DFT results

* Ru(0001)-(2×2) with 0.25 ML of O in hcp sites, surface Ru atom (bonded to 9 Ru, and to Cl of the adsorbate; 1.2 Å below the adsorbate-free surface's top heavy atom) beside intact adsorbed SiMe2Cl2, coverage 0.99 per nm²: r2SCAN ΔSCF on r2SCAN+rVV10 geometries (remark: its lab check passed, but had no case like this; at best metastable, as a reacted form is lower) Ru 3d5/2 core-electron binding energy (CEBE) from E_F on a scale anchored to one measured line 279.59 eV, Ru 3d5/2 BE shift from the substrate signal -0.40 eV, Ru 3d5/2 XPS shift due to initial-state effects, measured from the substrate's own peak -0.37 eV, relaxation contribution to the Ru 3d5/2 chemical shift with respect to the substrate peak -0.03 eV